Computed values

Q: What does r2SCAN+rVV10 with HSE06 band edges give for a vertical SnSb₂Te₄/Bi₂Te₃ heterostructure of monolayers (remark: unreliable, as it has next to no gap; this method failed a lab check: barrier for holes)?
A: The VBO (Bi₂Te₃ relative to SnSb₂Te₄) is -0.601 eV.

Q: What does r2SCAN+rVV10 with HSE06 band edges give for a vertical PtTeS/PtTeSe heterostructure of monolayers (remark: this method failed a lab check: barrier for holes)?
A: The VBO (PtTeSe relative to PtTeS) is 0.669 eV.